Computed values

BOH(ads) → OH(ads) + B(ads) on the Mo(110) surface by RPBE//rev-vdW-DF2 → activation energy from the adsorbed reactant 1.63 eV